{"compound": "amorphous In-Ga-Zn-O (In:Ga:Zn = 1:1:2)", "system": "12 O atoms (those within 4 Å of the defect) at an O vacancy (charge +2; the missing O was bonded to 1 Ga and 3 Zn; nearest metals Zn at 1.7 Å, Zn at 2.4 Å, Ga at 2.4 Å, Zn at 3.0 Å and Ga at 3.3 Å)", "method": "r2SCAN", "remark": "not checked against measurements; a learned potential made the glass; includes a lasting rearrangement of the glass; without the cell's charged background, about 0.2 eV higher per unit of positive charge", "average defect-induced change in the initial-state O 1s binding energy of the same atoms [eV]": 0.09}
{"compound": "amorphous gallium zinc oxide with an atomic Ga:Zn ratio of 2:1", "system": "11 O atoms (those within 4 Å of the defect) at interstitial H (charge -1; as H on metal; nearest metals Zn at 1.7 Å, Ga at 1.7 Å, Ga at 3.2 Å, Ga at 3.3 Å and Ga at 3.4 Å)", "method": "r2SCAN", "remark": "not checked against measurements; a learned potential made the glass; usually not the lowest form at this charge; includes a lasting rearrangement of the glass; without the cell's charged background, about 0.2 eV higher per unit of positive charge", "average defect-induced change in the initial-state O 1s binding energy of the same atoms [eV]": -0.06}
{"compound": "amorphous In-Ga-Zn-O (In:Ga:Zn = 1:4:1)", "system": "12 O atoms (those within 4 Å of the defect) at interstitial H (charge -1; as H on metal; nearest metals Ga at 1.7 Å, Ga at 1.8 Å, Ga at 2.7 Å, Ga at 2.9 Å and Zn at 3.2 Å)", "method": "r2SCAN", "remark": "not checked against measurements; a learned potential made the glass; usually not the lowest form at this charge; without the cell's charged background, about 0.2 eV higher per unit of positive charge", "average defect-induced change in the initial-state O 1s binding energy of the same atoms [eV]": -0.25}
{"compound": "amorphous indium gallium oxide with an atomic In:Ga ratio of 1:5", "system": "12 non-hydroxyl O atoms (those within 4 Å of the defect) at interstitial H (charge +1; as a hydroxyl; nearest metals Ga at 2.3 Å, In at 2.4 Å, Ga at 2.5 Å, In at 2.7 Å and Ga at 2.8 Å)", "method": "r2SCAN", "remark": "not checked against measurements; a learned potential made the glass; without the cell's charged background, about 0.2 eV higher per unit of positive charge", "average defect-induced change in the initial-state O 1s binding energy of the same atoms [eV]": 0.17}